{"compound": "CaNiPN", "space_group": "P4/nmm", "system": "(100) surface, 10.9 Å film", "method": "DFT-PBEsol", "WF [eV]": 3.4}
{"compound": "AgGa6", "space_group": "P4/mmm", "system": "Al substituting for Ga (12-fold site), 1 in 24", "method": "PET-OMAD-S (machine-learned potential)", "ΔE_sub [eV]": -0.1}
{"compound": "TiCoNiZn", "space_group": "F-43m, no. 216", "system": "(110) slab, film thickness 8.1 Å", "method": "DFT (r2SCAN)", "average nearest-neighbor distance ⟨dNN⟩ [Å]": 2.407, "separation of the film's two opposite outermost atomic planes [Å]": 6.522, "min. internuclear distance [Å]": 2.324}
{"compound": "AlTiSiN", "space_group": "P63mc, no. 186", "system": "(10-10) slab, film thickness 4.9 Å", "method": "DFT (LDA)", "remark": "doubtful: a label or description may not fit the structure that was computed", "ionisation energy [eV]": 3.9}